1. polar orthorhombic Hf<sub>0.5</sub>Zr<sub>0.5</sub>O<sub>2</sub>(111) thin film (space group Pca2_1) with rhodium (111) top and bottom electrodes shorted together, 6 cation planes thick, ordered alloy, fcc Rh strained to fit the film, abrupt single-domain model, polarization counted from cubic fluorite, with 1/2 O added and 1/2 H added for each outermost cation at its top interface, polarized toward the top interface, at the interface that the polarization points away from: r²SCAN+rVV10 (remark: not checked against measurements) areal number density of film O to electrode Rh contacts 11.0 per nm², minimum O(film)–Rh(electrode) interatomic distance d<sub>min</sub> 1.97 angstrom, mean interfacial bond length between film O and electrode Rh 2.18 angstrom, areal number density of film Zr to electrode Rh contacts 17.7 per nm², minimum Zr(film)–Rh(electrode) interatomic distance d<sub>min</sub> 2.94 angstrom, mean interfacial bond length between film Zr and electrode Rh 3.46 angstrom